First-principles data

crystal; space group; case; functional; result
Pb3S2Se; I4/mmm; (110) facet, 6.0-Å-thick slab; LAK; electron affinity χ 2.42 eV
manganese selenide MnSe; R-3m; Sb_Mn, 1-in-14 replacement; DFT (PBEsol); "net magnetic moment of the simulation cell (spin only) 4.048 μB; highest spin moment of any atom 4.086 μB"
CoNiSi4; P4/mmm; (101) surface, 9.2 Å film; revPBE; DOS within ~0.2 eV of E_F 0.224 states/eV per atom
Ni-Cu-Al compound NiCuAl2; P4/mmm; (110) facet, 6.2-Å-thick slab; WC; DOS within ~0.2 eV of E_F 0.424 states/eV per atom
Cs2Na2TeS; P4mm; Sb_S, 1-in-4 replacement; PET-OMat-S (machine-learned potential); substitution energy E_sub 2.39 eV
rutile VO2; P42/mnm; (001) facet, 7.0-Å-thick slab; DFT (PBEsol); surface energy σ 1.45 J m⁻²
indium aluminum nitride InAlN2; R-3m; (10-10) facet, 4.5-Å-thick slab; hybrid DFT (HSE06); workfunction 4.95 eV
HfNbB4; Immm; -; RPBE; "DOS within ~0.4 eV of E_F 0.259 states/eV per atom; alloy formation enthalpy from the P6/mmm parent compounds HfB2 and NbB2 -6.666 meV atom⁻¹"
InGa5P3Sb3; Pm; -; DFT (PBEsol); mean atomic volume 24.9 Å^3/atom
W3MoSi8; P2/m; Nb substituting for W (site 1 of 2), 1 in 6; DFT (PBEsol); DOS within ~0.4 eV of E_F 0.184 states/eV per atom
niobium molybdenum selenide NbMoSe4; P-6m2; -; rev-vdW-DF2; DOS within ~0.4 eV of E_F 0.400 states/eV per atom
Ta2Nb3P5; P-6m2; neutral P vacancy (site 3 of 3), 30-atom cell, from the pure elements; PET-OMAD-S (machine-learned potential); defect formation energy 4.19 eV